Simulation summary

DFT-HSE06 predicts that SrAg4Ge2 in Cmmm has a theoretical band gap of 0.00 eV.
DFT-PBEsol predicts that the (11-20) face of NaPdO6I in P312, no. 149 (thickness t = 10.3 Å) has a theoretical band gap of 0.23 eV.
DFT-HSE06 gives the (110) face of RhAg8 in I4/mmm, no. 139 (thickness t = 12.0 Å) a theoretical band gap of 0.00 eV.
PBEsol+DMFT predicts that Pd5Ni in C2/m, no. 12 has a theoretical band gap of 0.00 eV.
DFT-HSE06 gives the (010) face of Mg3Ag3Zn2 in Immm, no. 71 (thickness t = 11.2 Å) a theoretical band gap of 0.00 eV.
DFT-HSE06 gives the (10-10) face of CaAg2Ga in R-3m, no. 166 (thickness t = 7.8 Å) a theoretical band gap of 0.00 eV.
DFT-HSE06 predicts that the (11-20) face of ZnGa4As4S in R3m, no. 160 (thickness t = 4.0 Å) has a theoretical band gap of 2.37 eV.
DFT-HSE06 predicts that the (110) face of SrV2O6 in C2/m, no. 12 (thickness t = 10.0 Å) (remark: doubtful: the cells may differ in a second way, such as a distortion that only some of them made, so their differences needn't come from the stated change) has a theoretical band gap of 4.15 eV.
HISS predicts that a sheet of YSI in Pmmn (1 layer) has a theoretical band gap of 4.24 eV.
HSEsol gives a sheet of SnFBr in P21/m (1 layer) a theoretical band gap of 3.80 eV.
DFT-r2SCAN gives the (001) face of ScPtAl in Pnma, no. 62 (thickness t = 7.5 Å) a theoretical band gap of 0.00 eV.
SG4 predicts that the (110) surface of NbW3Mo2 in P4/mmm (8.9 Å film) has a theoretical band gap of 0.00 eV.